First-principles data

| Crystal | Space group | System | Functional | Remark | γ$_{surf}$ [J/m2] |
|---|---|---|---|---|---|
| (010)-oriented Zn$_{5}$NiSc$_{6}$ surface | Cmmm, #65 | film 13.9 angstroms in thickness | HISS | doubtful: it includes the strain energy of another functional's geometry | 1.5 |